Formula & System & Functional & Remark & Reaction energy for chemisorption from the gas, with reaction at the surface (negative = exothermic) [eV] \\
\hline
atomic O adsorbed on α-cristobalite SiO2(101) with 4.9 Cl per nm² & coverage 0.61 per nm², reacted: OCl (with Cl from the surface, on Si) & r2SCAN+rVV10 & not checked against measurements; other products may be lower & -2.68 \\